InGaZnO$_{4}$ (IGZO) [P2/m, No. 10], vacant O site, Ga and Zn ordered in rows, charge +2, on the O site with 1 Ga at 1.94 Å and 3 In at 2.21 to 2.23 Å, atom: In with 5 O at 2.10 to 2.21 Å, 2.4 Å from the defect by PBEsol ΔSCF on r²SCAN geometries (remark: such values missed their lab check, which had only other elements) => core-level In 3d binding-energy shift (relative to the same site in the perfect crystal) 0.90 eV, core-level In 3d binding-energy shift (relative to the mean over In's sites in the perfect crystal) 0.92 eV